| Crystal | Space group | Method | Real dielectric function ε1(633 nm) | Imaginary part of the dielectric function at 633 nm |
|---|---|---|---|---|
| Sr2In3Ge | Pmm2 | DFT-r2SCAN | 8.3 | 22 |
| intermetallic ScZr₂ | C2/c, no. 15 | DFT-r2SCAN | -1.9 | 27 |
| tetragonal Zr₂Cu | - | DFT-r2SCAN | -0.08 | 21 |
| intermetallic TiNbNi | Ima2, no. 46 | DFT-r2SCAN | -10 | 26 |
| intermetallic CaCu₂GaAl | P4/nmm, no. 129 | DFT-r2SCAN | -17 | 13 |
| MgZr2Ti | P4/mmm | DFT-r2SCAN | -5.4 | 27 |
| intermetallic Ba₃Sn₅ | Cmcm, no. 63 | DFT-r2SCAN | 9.7 | 19 |
| TbNi2B2 | C2/c | DFT-r2SCAN | -0.01 | 15 |
| Ca₂NiIr₃Sb₄ (calcium nickel iridium antimonide) | P4̄m2, no. 115 | DFT-r2SCAN | -3.2 | 10 |
| YMg5Pd2 | Immm | DFT-r2SCAN | -15 | 9.9 |
| intermetallic Ti₄AgIn | Cmmm, no. 65 | DFT-r2SCAN | -0.31 | 24 |
| LaMg2Cu9 | P63/mmc | DFT-r2SCAN | -12 | 10 |